r2SCAN meta-GGA run on DyAuSn [P63mc, #186] finished: plasma frequency ωp = 1.65 eV, rms electron group velocity at EF = 4.46 ×10⁵ m/s, electrical resistivity times electron MFP = 107 ×10⁻¹⁶ Ω m², minimum plasma energy ħω_p = 1.08 eV, ωp,max = 1.87 eV, figure of merit ρλ along the optimal transport axis = 89.3 ×10⁻¹⁶ Ω m²
r2SCAN meta-GGA run on V [Pm-3n, #223] finished: plasma frequency ωp = 2.16 eV, rms electron group velocity at EF = 2.07 ×10⁵ m/s, electrical resistivity times electron MFP = 23.7 ×10⁻¹⁶ Ω m² [measured: V (Im-3m): plasma energy = 4.92 eV (from infrared Drude fit, optical)]
r2SCAN meta-GGA run on MgRuPdSn [F-43m, #216] finished: plasma frequency ωp = 4.74 eV, rms electron group velocity at EF = 5.89 ×10⁵ m/s, electrical resistivity times electron MFP = 14.6 ×10⁻¹⁶ Ω m²
r2SCAN meta-GGA run on Zr3NbC4 [Cmmm, #65] finished: plasma frequency ωp = 5.04 eV, rms electron group velocity at EF = 7.59 ×10⁵ m/s, electrical resistivity times electron MFP = 14.8 ×10⁻¹⁶ Ω m², minimum plasma energy ħω_p = 4.99 eV, ωp,max = 5.12 eV, figure of merit ρλ along the optimal transport axis = 14.4 ×10⁻¹⁶ Ω m²
r2SCAN meta-GGA run on ZrNiZnAl [F-43m] finished: plasma frequency ωp = 5.07 eV, rms electron group velocity at EF = 6.43 ×10⁵ m/s, electrical resistivity times electron MFP = 12.5 ×10⁻¹⁶ Ω m²
r2SCAN meta-GGA run on RuIr3Si2 [Pmc21, #26] finished: plasma frequency ωp = 2.93 eV, rms electron group velocity at EF = 3.27 ×10⁵ m/s, electrical resistivity times electron MFP = 20.3 ×10⁻¹⁶ Ω m², minimum plasma energy ħω_p = 2.72 eV, ωp,max = 3.25 eV, figure of merit ρλ along the optimal transport axis = 16.7 ×10⁻¹⁶ Ω m²
r2SCAN meta-GGA run on Zr2NbSe4 [C2/m, #12] finished: plasma frequency ωp = 2.55 eV, rms electron group velocity at EF = 4.13 ×10⁵ m/s, electrical resistivity times electron MFP = 32.3 ×10⁻¹⁶ Ω m², minimum plasma energy ħω_p = 1.89 eV, ωp,max = 2.87 eV, figure of merit ρλ along the optimal transport axis = 25.6 ×10⁻¹⁶ Ω m²
r2SCAN meta-GGA run on IrAl4Ge [I41/amd, #141] finished: plasma frequency ωp = 4.94 eV, rms electron group velocity at EF = 7.88 ×10⁵ m/s, electrical resistivity times electron MFP = 17.1 ×10⁻¹⁶ Ω m², minimum plasma energy ħω_p = 4.92 eV, ωp,max = 4.99 eV, figure of merit ρλ along the optimal transport axis = 16.8 ×10⁻¹⁶ Ω m²
r2SCAN meta-GGA run on Tm3Ni6Si2 [Im-3m, #229] finished: plasma frequency ωp = 1.45 eV, rms electron group velocity at EF = 2.32 ×10⁵ m/s, electrical resistivity times electron MFP = 57.5 ×10⁻¹⁶ Ω m²
r2SCAN meta-GGA run on Y2RhIrAl4 [Amm2] finished: plasma frequency ωp = 3.99 eV, rms electron group velocity at EF = 4.33 ×10⁵ m/s, electrical resistivity times electron MFP = 14.4 ×10⁻¹⁶ Ω m², minimum plasma energy ħω_p = 3.43 eV, ωp,max = 4.57 eV, figure of merit ρλ along the optimal transport axis = 11.5 ×10⁻¹⁶ Ω m²
r2SCAN meta-GGA run on Ta3Cu3N [Fd-3m, #227] finished: plasma frequency ωp = 2.94 eV, rms electron group velocity at EF = 3.03 ×10⁵ m/s, electrical resistivity times electron MFP = 18.9 ×10⁻¹⁶ Ω m²
r2SCAN meta-GGA run on BaAg2Au [R-3m] finished: plasma frequency ωp = 4.59 eV, rms electron group velocity at EF = 7.33 ×10⁵ m/s, electrical resistivity times electron MFP = 18.2 ×10⁻¹⁶ Ω m², minimum plasma energy ħω_p = 3.10 eV, ωp,max = 5.18 eV, figure of merit ρλ along the optimal transport axis = 14.7 ×10⁻¹⁶ Ω m²
r2SCAN meta-GGA run on fcc Tm finished: plasma frequency ωp = 4.39 eV, rms electron group velocity at EF = 3.84 ×10⁵ m/s, electrical resistivity times electron MFP = 10.0 ×10⁻¹⁶ Ω m²
r2SCAN+rVV10 run on Sr2InGaN [P21/m, #11] finished: plasma frequency ωp = 3.36 eV, rms electron group velocity at EF = 5.58 ×10⁵ m/s, electrical resistivity times electron MFP = 27.7 ×10⁻¹⁶ Ω m², minimum plasma energy ħω_p = 0.78 eV, ωp,max = 5.39 eV, figure of merit ρλ along the optimal transport axis = 12.0 ×10⁻¹⁶ Ω m²
r2SCAN meta-GGA run on La2Ir4PdGe3 [P-4m2, #115] finished: plasma frequency ωp = 2.82 eV, rms electron group velocity at EF = 3.70 ×10⁵ m/s, electrical resistivity times electron MFP = 23.6 ×10⁻¹⁶ Ω m², minimum plasma energy ħω_p = 1.61 eV, ωp,max = 3.26 eV, figure of merit ρλ along the optimal transport axis = 17.9 ×10⁻¹⁶ Ω m²
r2SCAN meta-GGA run on V6AlAs [Pm-3, #200] finished: plasma frequency ωp = 3.13 eV, rms electron group velocity at EF = 2.03 ×10⁵ m/s, electrical resistivity times electron MFP = 11.0 ×10⁻¹⁶ Ω m², transport spin polarisation = -29 %
r2SCAN meta-GGA run on Sc6Ru2Al [Immm, #71] finished: plasma frequency ωp = 1.61 eV, rms electron group velocity at EF = 1.72 ×10⁵ m/s, electrical resistivity times electron MFP = 34.7 ×10⁻¹⁶ Ω m², minimum plasma energy ħω_p = 1.53 eV, ωp,max = 1.71 eV, figure of merit ρλ along the optimal transport axis = 31.7 ×10⁻¹⁶ Ω m²
r2SCAN meta-GGA run on La2Sc2Si2O [I4/mmm] finished: plasma frequency ωp = 2.13 eV, rms electron group velocity at EF = 3.00 ×10⁵ m/s, electrical resistivity times electron MFP = 35.9 ×10⁻¹⁶ Ω m², minimum plasma energy ħω_p = 1.57 eV, ωp,max = 2.36 eV, figure of merit ρλ along the optimal transport axis = 30.9 ×10⁻¹⁶ Ω m²
r2SCAN meta-GGA run on LaY2Ir [Pnma, #62] finished: plasma frequency ωp = 1.80 eV, rms electron group velocity at EF = 2.10 ×10⁵ m/s, electrical resistivity times electron MFP = 33.6 ×10⁻¹⁶ Ω m², minimum plasma energy ħω_p = 1.65 eV, ωp,max = 1.91 eV, figure of merit ρλ along the optimal transport axis = 29.9 ×10⁻¹⁶ Ω m²
r2SCAN+rVV10 run on PdPt3Se8 [R-3m, #166] finished: plasma frequency ωp = 0.57 eV, rms electron group velocity at EF = 2.15 ×10⁵ m/s, electrical resistivity times electron MFP = 366 ×10⁻¹⁶ Ω m², minimum plasma energy ħω_p = 0.53 eV, ωp,max = 0.64 eV, figure of merit ρλ along the optimal transport axis = 263 ×10⁻¹⁶ Ω m²
r2SCAN meta-GGA run on MnAuAl2 [P4/mmm, #123] finished: plasma frequency ωp = 4.71 eV, rms electron group velocity at EF = 6.38 ×10⁵ m/s, electrical resistivity times electron MFP = 14.9 ×10⁻¹⁶ Ω m², minimum plasma energy ħω_p = 4.45 eV, ωp,max = 5.19 eV, figure of merit ρλ along the optimal transport axis = 13.0 ×10⁻¹⁶ Ω m²
r2SCAN meta-GGA run on Sr6Ca3Ir [Cmcm, #63] finished: plasma frequency ωp = 2.19 eV, rms electron group velocity at EF = 3.25 ×10⁵ m/s, electrical resistivity times electron MFP = 36.1 ×10⁻¹⁶ Ω m², minimum plasma energy ħω_p = 2.05 eV, ωp,max = 2.35 eV, figure of merit ρλ along the optimal transport axis = 32.8 ×10⁻¹⁶ Ω m²
r2SCAN meta-GGA run on Mg2BiSe [R-3m, #166] finished: plasma frequency ωp = 4.74 eV, rms electron group velocity at EF = 9.25 ×10⁵ m/s, electrical resistivity times electron MFP = 21.5 ×10⁻¹⁶ Ω m², minimum plasma energy ħω_p = 0.58 eV, ωp,max = 5.80 eV, figure of merit ρλ along the optimal transport axis = 14.5 ×10⁻¹⁶ Ω m²
r2SCAN meta-GGA run on BaRhAg2In4 [R-3m, #166] finished: plasma frequency ωp = 4.71 eV, rms electron group velocity at EF = 7.75 ×10⁵ m/s, electrical resistivity times electron MFP = 17.6 ×10⁻¹⁶ Ω m², minimum plasma energy ħω_p = 1.68 eV, ωp,max = 5.64 eV, figure of merit ρλ along the optimal transport axis = 12.4 ×10⁻¹⁶ Ω m²